Calculated properties

At the r²SCAN+D3(BJ) level, ScSbS₂F₂ (space group Pmn2₁) shows a m_e* of 1.22 m_0.
According to GGA-PBEsol, Cd₂Be₄S₅Se (space group R3m) has a bulk modulus K of 76 GPa.